Computed values

| formula | symmetry | functional | lattice constant a [Å] | lattice constant c [Å] | density [g/cm³] | mean distance to the nearest neighbour [Å] |
|---|---|---|---|---|---|---|
| ordered Si0.5Ge0.25Sn0.25 | R3m | PBEsol | 4.065 | 20.12 | 4.282 | 2.450 |